First-principles data

hexafluorobutadiene adsorbed on fluorinated rutile TiO2(110), with 5.2 terminal F and 5.2 bridging F per nm², intact molecule, surface coverage 0.87 nm^-2 by r2SCAN+rVV10 (remark: the gap nearly closes, so it's sensitive to the cell and method; the surface is metastable, as it has a lower form) → minimum non-bonding separation of adsorbate C from surface F 2.81 Å, largest-magnitude change in C-C bond length on adsorption (signed) 0.021 Å, largest change in C–F bond distance upon adsorption -0.016 Å